Computed values

orthorhombic ordered PtGe0.5Sn0.5 (Amm2, #38) by r2SCAN+SOC (remark: doubtful: it includes the strain energy of another functional's geometry) -> total-energy difference E − E(ordered Pmmn) 33.25 meV atom⁻¹
monoclinic ordered MgS0.5Se0.5 (C2/c, #15) by PET-MAD-S 1.6 (machine-learned potential) -> total-energy difference E − E(ordered Pmmn) 0.306 meV atom⁻¹